First-principles data

pristine Mo(110) slab, band of the skeletal bend at Si bonded to three F and Mo (mixed with the Mo-F stretch of F bonded to Mo and Si; the higher in wavenumber of 2 such; one mode per cell) at the reacting site before the step F* + SiF3* → SiF4 (earlier: SiF4 dissociates at its bond to F), 1.1 nm² cell | r²SCAN+rVV10 (remark: such values missed their lab check in r2SCAN+rVV10) | harmonic normal-mode frequency 437 cm-1
indium phosphide (InP), nearest-neighbor Si_In–V_P pair, charge 0, Cs symmetry, local vibrational mode: the 6th highest of 6, in a phonon gap | r²SCAN (remark: its lab check passed, but had no case like this) | mode frequency (harmonic) 189 cm-1 | harmonic vibrational frequency with silicon-30 substituted for the defect's silicon-28 atom 188 cm-1
c-indium oxide, point defect S_O, charge +2, C1 symmetry, local vibrational mode: the only one, mainly a stretch of O-S | RPBE at r²SCAN's lattice (remark: its lab check passed, but had no case like this) | mode frequency (harmonic) 719 cm-1
pristine W(110) slab, band of the Hf-Cl stretch of Cl bonded to Hf (one mode per cell) at the reacting site after the step HfCl4 → HfCl3* + Cl*, 1.1 nm² cell | PBEsol (remark: such values missed their lab check in r2SCAN+rVV10; the product may have lower forms) | harmonic normal-mode frequency 363 cm-1
NH2/NH-terminated β-Si3N4(0001) (6.0 NH2 nm⁻², 6.0 NH nm⁻²), band of the rock of NH2 bonded to Si (mixed with the Si-N stretch of NH2 bonded to Si; one mode per cell) at the reacting site after the step N-MoCl4* + NH3 → N-MoCl3(NH2)* + HCl (earlier: MoCl5 binds at N-H and loses Cl as HCl; one surface proton had also moved), 1.5 nm² cell | PBEsol (remark: such values missed their lab check in r2SCAN+rVV10; the product may have lower forms) | harmonic normal-mode frequency 879 cm-1
monoclinic hafnium oxide, nearest-neighbor Si_Hf–Ta_Hf pair, charge 0, C1 symmetry, local vibrational mode: the 2nd highest of 2, mainly a stretch of O-Si | HSE06 at r²SCAN's lattice (remark: its lab check passed, but had no case like this; may lie within the host's longitudinal optical band) | mode frequency (harmonic) 853 cm-1
gallium antimonide (GaSb), nearest-neighbor V_Sb–H_i pair, charge +2, C3v symmetry, local vibrational mode: the 2nd highest of 2, a bend or wag of H across its bond to Ga, 2-fold degenerate | HSE06 at r²SCAN's lattice | ω_harm (64-site cell, 1 k-point) 491 cm-1
Q³ α-cristobalite SiO2(101) surface (4.9 SiOH nm⁻²), band of the O-H stretch of OH bonded to Si (one mode per cell) at the reacting site after the step O-HfCl3* + MeNH2 → O-HfCl2(NHMe)* + HCl (earlier: HfCl4 binds at O-H and loses Cl as HCl), 1.6 nm² cell | rev-vdW-DF2 (remark: such values missed their lab check in r2SCAN+rVV10; the product may have lower forms) | harmonic normal-mode frequency 3696 cm-1
pristine Rh(111) slab, band of the antisymmetric C-H stretch of CH3 bonded to three Rh (2 modes per cell) at the reacting site after the step InMe3 → InMe2* + Me*, 1.0 nm² cell | rev-vdW-DF2 (remark: such values missed their lab check in r2SCAN+rVV10; the product may have lower forms) | harmonic freq. (intensity-weighted avg.) 2758 cm-1
cubic boron nitride (BN) (F-43m, cubic), point defect B_i, charge 0, C2v symmetry, local vibrational mode: the 2nd highest of 3, mostly of atoms other than the defect's B | HSE06 at r²SCAN's lattice (remark: may lie within the host's longitudinal optical band) | mode frequency (harmonic) 1376 cm-1
gallium nitride (GaN), nearest-neighbor Fe_Ga–Be_i pair, charge +1, Cs symmetry, local vibrational mode: the 2nd highest of 7 | r²SCAN (remark: may lie within the host's longitudinal optical band) | mode frequency (harmonic) 782 cm-1
zinc-blende SiGe, nearest-neighbor Sn_Ge–F_i pair, an ordered alloy, charge -1, C3v symmetry, local vibrational mode: the 2nd highest of 3, in a phonon gap | PBEsol at r²SCAN's lattice (remark: its lab check passed, but had no case like this; may depend on the cell's size and k-points) | mode frequency (harmonic) 262 cm-1